Calculated properties

| formula | system | functional | length of the shortest adsorbate-to-surface C-W bond [Å] |
|---|---|---|---|
| C2H4 on clean W(110) | coverage 0.88 × 10¹⁴ cm⁻², molecular state | RPBE | 2.20 |